Simulation summary

With LAK + Boltzmann transport with a constant mean free path, we obtain for Sc3PbB (Pm-3m) (r2SCAN structure) (remark: the same calculation in r2SCAN missed its lab check; the mean Hall coefficient's sign depends on the scattering that is assumed) an ordinary weak-field Hall coefficient at 295 K (negative if electron-like) of 2.66 ×10⁻¹⁰ m³/C.
With HSE06 + Boltzmann transport with a constant relaxation time, we obtain for BaZnSn (P63/mmc) (r2SCAN structure) (remark: the same calculation in r2SCAN missed its lab check on Hall coefficients for a constant mean free path; the mean Hall coefficient's sign depends on the scattering that is assumed; so anisotropic that a polycrystal's value can lie far from the mean) an ordinary weak-field Hall coefficient at 295 K (negative if electron-like) (field along a) of 78.0 ×10⁻¹⁰ m³/C, an ordinary weak-field Hall coefficient at 295 K (negative if electron-like) (field along c) of 271 ×10⁻¹⁰ m³/C and an ordinary weak-field Hall coefficient at 295 K (negative if electron-like) (averaged over directions) of 142 ×10⁻¹⁰ m³/C.